Computed values

| Compound | Space group | System | Functional | Remark | Result |
|---|---|---|---|---|---|
| the reaction IrF6* + H* → IrF5* + HF* on Ir(111) | - | - | harmonic transition-state theory on rev-vdW-DF2 | this method missed its lab check on barriers; the saddle is only one stage's, and another may be higher; DFT didn't follow the whole path | log10 of the forward rate constant in s⁻¹ at 200 °C, per site at unit coverages 3.7; log10 of the forward rate constant in s⁻¹ at 300 °C, per site at unit coverages 5.2; log10 of the forward rate constant in s⁻¹ at 400 °C, per site at unit coverages 6.3; log10 of the backward rate constant in site⁻¹ s⁻¹ at 300 °C and unit coverages -2.1 |
| Ta2N | P-3m1, #164 | B randomly substituted for N, defect-to-lattice-site ratio 3.0:100, corresponding to 9% of the nitrogen positions | LDA on PBEsol geometries | - | g(EF), electronic density of states per atom at the Fermi level 0.37 states/(eV atom) |
| amorphous phosphosilicate with a 1:8 phosphorus-to-silicon atom ratio (represented by Si32P4O74) | - | one NH3 molecule, at rest in the lowest-energy site of one cell, centered 2.41 Å from the nearest atom of the pristine glass, shortest contact H–O 1.80 Å | r²SCAN+rVV10 | the glass is a bond-switching model | rigid-host harmonic frequency ω of guest mode 7 (in descending order of frequency) 790 1/cm; rigid-host harmonic frequency ω of guest mode 8 (in descending order of frequency) 730 1/cm; rigid-host harmonic frequency ω of guest mode 9 (in descending order of frequency) 400 1/cm; rigid-host harmonic frequency ω of guest mode 10 (in descending order of frequency) 340 1/cm; rigid-host harmonic frequency ω of guest mode 11 (in descending order of frequency) 300 1/cm; rigid-host harmonic frequency ω of guest mode 12 (in descending order of frequency) 180 1/cm |
| clean (-111)-oriented slab of monoclinic HfO2 | - | reaction Hf(CF3COO)2* + CF3COOH(g) → Hf(CF3COO)3* + H* (on O) at a top Hf atom (originally bonded to 6 O), cell area 1.31 nm² | ωB97M-V//r²SCAN+rVV10 | not checked against measurements; a state may be metastable | reaction energy for uptake of the ligand -2.46 eV |